With ωB97X-D3(BJ), we obtain for gaseous Ni(OAc)2 (name: bis(acetato)nickel) (remark: a ground state's spin is unsure) a shortest Ni–O bond length (central atom to ligand) of 1.993 Å, a longest centre–ligand distance r_max(Ni–O) of 2.031 Å, a minimum bond angle θ(O–Ni–O) of 66 degrees and a maximum O-Ni-O angle of 164 degrees.